Within MACE-MPA-0 (machine-learned potential), SrPbSn2O6 (P4/mmm, no. 123) is found to have an elastic constant C44 of 76.48 GPa.
AuAg2In (P3m1, no. 156) was studied in PET-OMat-S (machine-learned potential), where its elastic constant C44 equals 28.80 GPa, its ν_VRH equals 0.403, its isotropic aggregate VP equals 2.785 km/s, its vt (polycrystal) equals 1.122 km/s and its Debye temperature derived from elastic moduli equals 140.3 K.